DFT results

| crystal | symmetry | theory | result |
|---|---|---|---|
| rhombohedral Cr₃Cu₃S₄I₄ | R3m, No. 160 | DFT-r2SCAN | density 5.21 g/cm³; energy above competing phases 149 meV/atom; cohesive energy 3.30 eV/atom |
| tetragonal Al₂VCs₂As₄ | P4₂/mcm, No. 132 | r2SCAN+rVV10 | bulk modulus 33 GPa |